Calculated properties

DFT-PBEsol gives ordered Hf0.2Zr0.8 [#71] (+2% biaxial strain in the (010) plane) a lowest optical phonon at the zone centre (negative if imaginary) of 77.07 cm⁻¹.
DFT-PBEsol gives Sc2C [#164] (+1% biaxial strain in the (0001) plane, other dimensions held) a lowest optical phonon at the zone centre (negative if imaginary) of 207.7 cm⁻¹.
PBEsol+D3(BJ) gives CdZn2S3 [P3m1] (at 1.5 GPa) a lowest optical phonon at the zone centre (negative if imaginary) of 37.44 cm⁻¹.
DFT-r2SCAN gives PbSiGe6 [#82] (+2% biaxial strain in the (001) plane) a lowest optical phonon at the zone centre (negative if imaginary) of 64.88 cm⁻¹.
DFT-PBEsol predicts that KCuH2 [#12] has a lowest optical phonon at the zone centre (negative if imaginary) of 63.52 cm⁻¹.
DFT-PBEsol gives PtNi [#166] a lowest optical phonon at the zone centre (negative if imaginary) of 135.2 cm⁻¹.
DFT-r2SCAN gives Ru7Pd [#229] a lowest optical phonon at the zone centre (negative if imaginary) of -264.5 cm⁻¹.
SevenNet-0 (machine-learned potential) gives Nb3CrC4 [#221] a lowest optical phonon at the zone centre (negative if imaginary) of 84.61 cm⁻¹.